PBEsol run on Ga5PAs3Sb [Imm2] finished: bulk modulus = 68 GPa
PBEsol run on Ti3NbRu4 [P4/mmm] finished: bulk modulus = 240 GPa
r2SCAN run on YSc5Ni2Zn4 [C2/m] finished: bulk modulus = 87 GPa
SevenNet-l3i5 (machine-learned potential) run on SrCaAuO2Cl [P2/m] finished: bulk modulus = 55 GPa
MACE-MPA-0 (machine-learned potential) run on NiCuAl4 [P-3m1] finished: bulk modulus = 98 GPa
r2SCAN run on LaY5N6 [C2/m] finished: bulk modulus = 161 GPa
PET-OMat-S (machine-learned potential) run on Ti2TaMn3 [P4/mmm] finished: bulk modulus = 178 GPa
r2SCAN run on C15b HfNi5 finished: bulk modulus = 205 GPa